DFT results

1. ZrHfCs4IBr11 [Cm, No. 8]: DFT-PBE (remark: doubtful: it includes the strain energy of another functional's geometry) enthalpy of mixing ΔH_mix from the R-3m end members Cs4HfZrI12 and Cs4HfZrBr12 3.256 meV/atom